Simulation summary

At the rigid-ion Morse (force field) level, trigonal Ba<sub>3</sub>Ti<sub>2</sub>SnO<sub>9</sub> (P-3m1) shows a mean atomic volume of 13.2 Å³/atom.

According to PBEsol, trigonal In<sub>2</sub>GaN<sub>3</sub> (P-3m1) ((0001)-plane biaxial strain: -1%) has a mean atomic volume of 11.3 Å³/atom.

According to r2SCAN, trigonal HgBe<sub>5</sub>S<sub>3</sub>Se<sub>3</sub> (P3m1) has a mean atomic volume of 17.5 Å³/atom.

At the HSE06 level, tetragonal In<sub>2</sub>SbTe (P4/mmm) shows a mean atomic volume of 28.8 Å³/atom.

At the HSE06 level, tetragonal MgAlIn<sub>2</sub> (I-4m2) ((001)-plane biaxial strain: -1.5%) shows a mean atomic volume of 21.9 Å³/atom.

According to HSE06, HfTi3 (P4/mmm) has a mean atomic volume of 18.7 Å³/atom.

According to r2SCAN, rhombohedral CdGa<sub>4</sub>As<sub>4</sub>S (R3m) has a mean atomic volume of 23.2 Å³/atom.

At the OFR2 level, WCu2In (P4/mmm) shows a mean atomic volume of 14.7 Å³/atom.

According to PET-OMat-S (machine-learned potential), orthorhombic FeCo<sub>3</sub>Ni<sub>2</sub>Zn<sub>2</sub>N<sub>2</sub> (Fmmm) has a mean atomic volume of 10.6 Å³/atom.

At the r2SCAN level, tetragonal CdInGaTe<sub>4</sub> (I-4) shows a mean atomic volume of 34.3 Å³/atom.

According to rigid-ion Morse (force field), MgZnO2 (Cmmm) (at 3 GPa) has a mean atomic volume of 12.1 Å³/atom.

At the LDA level, orthorhombic WMoRhCu (Pmmm) shows a mean atomic volume of 13.7 Å³/atom.